Relaxed structures from a DFT study of the reaction AlH(CH3)2* → Al(CH3)2* + H* on Al/Ni-terminated NiAl(110) precovered with 5.3 CH3 per nm²

They can include metastable forms and reference structures, such as a clean host or a free molecule. Learned potentials proposed many of the starting structures, and made any amorphous part.

A slab (Al32C5H15Ni32), relaxed in rev-vdW-DF2 with the first 32 atoms held:
84
Lattice="9.9787 0 0 -3.3262 9.408 0 0 0 22.5" pbc="T T F"
Ni 0 0 6
Al 2.495 0 6
Ni 4.989 0 6
Al 7.484 0 6
Al -0.832 2.352 6
Ni 1.663 2.352 6
Al 4.158 2.352 6
Ni 6.652 2.352 6
Ni -1.663 4.704 6
Al 0.832 4.704 6
Ni 3.326 4.704 6
Al 5.821 4.704 6
Al -2.495 7.056 6
Ni 0 7.056 6
Al 2.495 7.056 6
Ni 4.989 7.056 6
Al 0.832 1.176 8.037
Ni 3.326 1.176 8.037
Al 5.821 1.176 8.037
Ni 8.316 1.176 8.037
Ni 0 3.528 8.037
Al 2.495 3.528 8.037
Ni 4.989 3.528 8.037
Al 7.484 3.528 8.037
Al -0.832 5.88 8.037
Ni 1.663 5.88 8.037
Al 4.158 5.88 8.037
Ni 6.653 5.88 8.037
Ni -1.663 8.232 8.037
Al 0.832 8.232 8.037
Ni 3.326 8.232 8.037
Al 5.821 8.232 8.037
Ni 0.02 0.022 9.979
Al -0.807 2.36 10.03
Ni -1.667 4.713 10.04
Al 0.827 4.688 10.008
Al 5.823 4.709 9.995
Ni -0.009 7.038 9.998
Al 7.464 7.07 10.026
Al -0.83 9.402 9.99
Ni 5.032 0.016 10.112
Ni 6.646 2.333 10.09
Ni 1.691 2.388 10.118
Al 2.483 7.035 10.082
Ni 4.978 7.021 10.074
Al 4.158 9.394 10.074
Al 4.182 2.362 10.151
Ni 3.304 4.679 10.22
Ni 3.235 1.028 11.921
Ni 8.356 1.217 11.932
Ni -1.668 8.255 11.939
Ni -0.011 3.543 11.988
Ni 5.118 3.738 11.996
Ni 1.497 5.757 11.981
Ni 6.652 5.907 11.961
Ni 3.322 8.238 12.021
Al 5.873 8.288 12.047
Al 0.796 1.163 12.144
Al 7.528 3.511 12.067
Al -0.899 5.952 12.062
Al 0.798 8.201 12.051
Al 4.083 5.961 12.178
Al 5.796 1.193 12.343
Al 2.59 3.433 12.35
C 6.329 4.412 13.681
C 0.271 5.138 13.691
H 0.165 4.081 14.017
H 6.45 5.475 13.992
C 3.765 6.989 13.956
H 3.335 8.023 14.003
H 5.361 4.069 14.1
H 1.23 5.503 14.108
H -0.513 5.696 14.246
H 7.103 3.854 14.251
C 5.878 1.107 14.379
C 2.761 3.159 14.361
H 4.724 7.051 14.496
H 3.441 2.324 14.58
H 3.064 6.382 14.55
H 6.904 0.863 14.699
H 5.203 0.32 14.752
H 1.788 2.908 14.811
H 5.586 2.05 14.862
H 3.151 4.058 14.87
